Computed values

compound & method & remark & log10 of an upper bound on the high-pressure rate constant in s⁻¹ (200 °C) & log10 of an upper bound on the high-pressure rate constant in s⁻¹ (300 °C) & log10 of an upper bound on the high-pressure rate constant in s⁻¹ (400 °C) \\
\hline
gas-phase reaction Ti(nPr)4 → Ti(nPr)3 + nPr & a collision-limit estimate on r²SCAN-D4//PBE0-D3(BJ) & not checked against measurements & -7.6 & -2.8 & 0.6 \\
gas-phase reaction ZrF2(OH)2 → ZrF2(OH) + OH & a collision-limit estimate on CCSD(T)//PBE0-D3(BJ) & not checked against measurements & -41.4 & -31.2 & -24.1 \\